{"compound": "RhNi2Te6", "space_group": "P-31m", "system": "(10-10) surface, 5.8 Å film", "method": "r²SCAN", "surface formation energy [J/m2]": 0.67}
{"compound": "La4YSe5", "space_group": "I4/mmm", "system": "(110) surface, 6.0 Å film", "method": "r²SCAN", "surface formation energy [J/m2]": 0.49}
{"compound": "(100) SnZr₂ surface", "space_group": "I4/mmm, No. 139", "system": "9.3 Å thick", "method": "GAM", "remark": "doubtful: it includes the strain energy of another functional's geometry", "surface formation energy [J/m2]": 2.06}
{"compound": "(001) calcium hexafluorotitanate surface", "space_group": "Fm3̄m, No. 225", "system": "12.3 Å thick", "method": "GGA-PBEsol", "surface formation energy [J/m2]": 0.29}
{"compound": "(101) Ni₃WZn₂ surface", "space_group": "P4/mmm, No. 123", "system": "10.3 Å thick", "method": "r²SCAN+SOC", "remark": "doubtful: it includes the strain energy of another functional's geometry", "surface formation energy [J/m2]": 2.41}
{"compound": "Au2Cu3", "space_group": "I4/mmm", "system": "(110) surface, 8.6 Å film", "method": "GGA-PBEsol", "surface formation energy [J/m2]": 1.30, "lab value": "Cu0.6Au0.4 (alloy): mean surface energy 0.93 J/m² (1123 K)"}
{"compound": "(100) ScSnSr surface", "space_group": "P4/nmm, No. 129", "system": "7.2 Å thick", "method": "LDA", "remark": "doubtful: it includes the strain energy of another functional's geometry", "surface formation energy [J/m2]": 0.96}
{"compound": "(100) bismuth trifluoride surface", "space_group": "Cmcm, No. 63", "system": "9.5 Å thick", "method": "r²SCAN+D4+SOC", "remark": "doubtful: it includes the strain energy of another functional's geometry", "surface formation energy [J/m2]": 0.59}
{"compound": "(101) rutile vanadium dioxide surface", "space_group": "P4₂/mnm, No. 136", "system": "7.2 Å thick", "method": "HSE03", "remark": "doubtful: it includes the strain energy of another functional's geometry", "surface formation energy [J/m2]": 0.87}
{"compound": "(010) NiTi₂ surface", "space_group": "Cmcm, No. 63", "system": "8.6 Å thick", "method": "GGA-PBEsol", "surface formation energy [J/m2]": 2.35}
{"compound": "(110) Co₂SiZn surface", "space_group": "Fm3̄m, No. 225", "system": "7.9 Å thick", "method": "MACE-MPA-0 (machine-learned potential)", "surface formation energy [J/m2]": 1.47}
{"compound": "(100) Cs₂H₄Ni surface", "space_group": "I4/mmm, No. 139", "system": "9.1 Å thick", "method": "GGA-PBEsol", "surface formation energy [J/m2]": 0.20}
{"compound": "(101) C₂TaZr surface", "space_group": "P4/nmm, No. 129", "system": "9.1 Å thick", "method": "r²SCAN", "surface formation energy [J/m2]": 3.63}
{"compound": "(100) AuBaNiSn₂ surface", "space_group": "P4/nmm, No. 129", "system": "7.0 Å thick", "method": "HSE", "remark": "doubtful: it includes the strain energy of another functional's geometry", "surface formation energy [J/m2]": 0.73}
{"compound": "(101̄0) silica surface", "space_group": "R32, No. 155", "system": "4.6 Å thick", "method": "LDA", "surface formation energy [J/m2]": 1.21, "lab value": "SiO2 (quartz, P3121): surface energy 1.03 J/m² ((10-10) face)"}
{"compound": "(010) C₃Si₂Ti surface", "space_group": "Imm2, No. 44", "system": "9.6 Å thick", "method": "GGA-PBEsol", "surface formation energy [J/m2]": 2.41}
{"compound": "(100) Ag₂Ga₂SSe₃ surface", "space_group": "C2, No. 5", "system": "16.3 Å thick", "method": "HSE", "surface formation energy [J/m2]": 0.58}
{"compound": "(010) Ge₃S₂Se₃Sn₂ surface", "space_group": "Cm, No. 8", "system": "7.9 Å thick", "method": "GGA-PBEsol", "surface formation energy [J/m2]": 0.28}
{"compound": "(100) bismuth oxysulfide surface", "space_group": "Pnnm, No. 58", "system": "7.6 Å thick", "method": "HSE", "surface formation energy [J/m2]": 0.42}
{"compound": "(112̄0) CoP₂W surface", "space_group": "P6₃/mmc, No. 194", "system": "6.5 Å thick", "method": "r²SCAN", "surface formation energy [J/m2]": 2.39}
{"compound": "(010) C₃Ti₂Zr₂ surface", "space_group": "C2/m, No. 12", "system": "4.8 Å thick", "method": "SevenNet-l3i5 (machine-learned potential)", "surface formation energy [J/m2]": 2.58}
{"compound": "(010) Al₂Cu₄Ni surface", "space_group": "Cm, No. 8", "system": "5.4 Å thick", "method": "HSE", "remark": "doubtful: it includes the strain energy of another functional's geometry", "surface formation energy [J/m2]": 1.58}
{"compound": "(101̄0) Cl₆PuRb₂ surface", "space_group": "P3̄m1, No. 164", "system": "12.5 Å thick", "method": "SevenNet-0 (machine-learned potential)", "surface formation energy [J/m2]": 0.07}
{"compound": "(010) B₂CY surface", "space_group": "Pbam, No. 55", "system": "13.6 Å thick", "method": "PET-OMat-S (machine-learned potential)", "surface formation energy [J/m2]": 2.75}